Computed values

formula  method  remark  segregation energy relative to the same defect in bulk RhAl (negative = favourable) [eV]
Rh self-interstitial migration along the CsCl-type RhAl Σ3[1-10](112) STGB  PBEsol  not checked against measurements  -2.53